{"compound": "orthorhombic Ba-Na-Cd-In compound Ba₆NaCd₂In₃", "space_group": "Immm, orthorhombic", "method": "DFT (r2SCAN)", "remark": "doubtful: it includes the strain energy of another functional's geometry", "ΔH_mix relative to Ba₂CdIn (Fm3̄m) and Ba₂NaIn (Fm3̄m) [meV/atom]": -9.902}